First-principles data

CuFeO6Sn2Sr2 in Pnc2, no. 30 | r2SCAN+U | mean atomic volume: 15.2 Å³ per atom
α-quartz O2Si in P3221, no. 154 | AFQMC on cohesion (with the RPA's size correction) | cohesive energy from auxiliary-field quantum Monte Carlo: 6.47 eV per atom | correlation share of E_coh: 29 % [expt.: cohesive energy 1851 kJ/mol (quartz, 0 K)]
CoGeHf in Pnma, no. 62, (112) slab | DFT (r2SCAN) | vacuum work function: 4.33 eV
SrMg2P2 in P-3m1, (20-21) surface | DFT (r2SCAN) | surface energy σ: 0.82 J/m^2
delafossite AgFeO2 in R-3m, no. 166 | r2SCAN+U | stabilisation energy of the lowest-energy order found (collinear or non-collinear) with respect to the candidate's own magnetic order: 0.0 meV per magnetic atom | stabilisation energy of non-collinear magnetic order at fixed crystal structure: 0.0 meV per magnetic atom | stabilisation energy of non-collinear magnetic order with respect to the lowest-energy collinear order: 0.0 meV per magnetic atom | stabilisation energy of non-coplanar magnetic order with respect to the lowest-energy planar or collinear order: 0.0 meV per magnetic atom | EFM − E_min (minimum over collinear and non-collinear orders): 12 meV per magnetic atom | net magnetization μ₀M with unconstrained spin directions: 0.00 T
Ge3Te4 in R-3m, no. 166, (01-15) slab | r2SCAN+rVV10 | vacuum work function: 4.65 eV
LaMnSi in P4/nmm, no. 129 | DFT-PBEsol | bulk modulus B: 59 GPa
ScNb2O6 in P42/mnm | DFT (r2SCAN) | formation enthalpy: -3.12 eV per atom
Mn3FeAl4 in P4/mmm | PBEsol+DMFT at 600 K with a fixed double counting, paramagnetic | energy gap from paramagnetic DMFT: 0.0 eV | largest equal-time local moment ⟨m_z²⟩^(1/2) from dynamical mean-field theory (DMFT): 2.97 μ_B | long-time μ_loc (DMFT): 2.57 μ_B
Ag2Bi2La in Cmcm, no. 63 | r2SCAN+rVV10 | magnetic moment per atom: 0.00 μB/atom
icosahedral boron arsenide (AsB6) | DFT (r2SCAN) | theoretical density: 3.60 g/cm³ | decomposition energy ΔEd (compound minus competing phases): -180 meV atom⁻¹ | cohesive energy of the solid: 5.93 eV per atom [expt.: density 3.583 g/cm³ (boron carbide type, rhombohedral, 300 K, X-ray)]
hedenbergite (CaFeO6Si2) | hybrid DFT (HSE06) | magnetic moment per atom: 0.00 μB/atom
Nb3O6Ti in R-3, no. 148 | DFT (r2SCAN) | mean atomic volume: 13.1 Å³ per atom
AsO2Tl in Pbcm, no. 57, (110) slab | DFT (r2SCAN) (remark: perhaps lowered by a distortion) | surface energy σ: 0.18 J/m^2
AsSb3Te3 in P21/m, no. 11 | r2SCAN+rVV10 | G: 16.5 GPa | Young's modulus: 41 GPa
Mg3MnO4 in I4/mmm, no. 139, (001) slab | r2SCAN+U | surface energy σ: 0.99 J/m^2
AlCOSc in R-3m, no. 166 | diffusion Monte Carlo on cohesion (with LDA's fixed nodes, against r2SCAN) | DMC correction to E_coh: 0.00 eV per atom
STeV in C2/m, no. 12 | r2SCAN+DMFT at 600 K with a fixed double counting, paramagnetic | energy gap from paramagnetic DMFT: 0.0 eV | largest equal-time local moment ⟨m_z²⟩^(1/2) from dynamical mean-field theory (DMFT): 1.94 μ_B | maximum single-axis long-lived local moment of the paramagnetic phase from DMFT: 0.72 μ_B
Ag2GeHgTe4 in I-4, no. 82 | r2SCAN+rVV10 | theoretical density: 6.55 g/cm³ | decomposition energy ΔEd (compound minus competing phases): 7 meV atom⁻¹ | cohesive energy of the solid: 2.73 eV per atom
YGa2 in P6/mmm, (10-11) surface | r2SCAN+rVV10 | vacuum work function: 4.16 eV
Ag3Al2Ba in Cmcm, no. 63 | DFT (r2SCAN) | formation enthalpy: -0.29 eV per atom
F5GeLi in C2/c, no. 15 | DFT (r2SCAN) | magnetic moment per atom: 0.00 μB/atom
GeTi2Zr in Cmcm, no. 63, (131) slab | DFT (r2SCAN) | surface energy σ: 1.87 J/m^2
A-La2O3 | hybrid DFT (HSE06) | calculated E_gap: 5.29 eV [expt.: band gap 6.0 eV (approximate)]